At the HSE06@PBE level, the (110) facet of zinc-blende aluminum nitride (slab thickness = 9.3 Å) shows an EA of 2.65 eV. When AlN (P63mc) is measured, the electron affinity is 1.9 eV.